Simulation summary

At the DFT-r2SCAN level, trigonal Y2Pt12Si7 [P-3, No. 147] shows a shear modulus of elasticity of 60.9 GPa, a Young's modulus (Y) of 166 GPa, a Poisson ratio of 0.36, a crystal density of 13.6 g/cm³, a bulk modulus (K) of 197 GPa and an A_U of 0.17.
According to DFT-r2SCAN, ZrWSi [Pnma] has a shear modulus of elasticity of 115 GPa, a Young's modulus (Y) of 288 GPa, a Poisson ratio of 0.26, a crystal density of 9.97 g/cm³, a bulk modulus (K) of 199 GPa and an A_U of 0.66.
At the DFT-r2SCAN level, monoclinic ScHf3S6 [C2/m, No. 12] shows a shear modulus of elasticity of 54.5 GPa, a Young's modulus (Y) of 135 GPa, a Poisson ratio of 0.23, a crystal density of 6.41 g/cm³, a bulk modulus (K) of 83.8 GPa and an A_U of 0.44.
At the DFT-r2SCAN level, tetragonal MnPd2Pt9 [P4/mmm, No. 123] shows a shear modulus of elasticity of 71.5 GPa, a Young's modulus (Y) of 195 GPa, a Poisson ratio of 0.37, a crystal density of 18.5 g/cm³, a bulk modulus (K) of 241 GPa and an A_U of 0.59.